According to r²SCAN+rVV10, Cu4Ag2GaSn (space group Amm2) has a DOS near EF (about ±0.2 eV) of 0.253 states/eV per atom.
At the PBE level, TiCuAl2 (space group Imm2) (+4.5% uniaxial strain along [010]) shows a volume of 15.4 Å³ per atom.